Calculated properties

hydroxylated α-cristobalite SiO₂(101) (single silanols, 4.9 OH/nm²), band of the O-H stretch of OH bonded to Hf (the higher in wavenumber of 2 such; one mode per cell) at the reacting site after the step Hf-O-H* + SiH(NMe2)3 → Hf-O-SiH(NMe2)2* + HNMe2 (earlier: HfCl4 binds at O-H and loses Cl as HCl, then H2O replaces the grafted group's Cl with OH, releasing HCl (three times)), cell area 1.6 nm² by DFT (PBEsol) (remark: not checked against measurements; the product may have lower forms; rough, from few k-points) -> IR band intensity per simulation cell (sum over both field directions parallel to the surface) 180 km/mol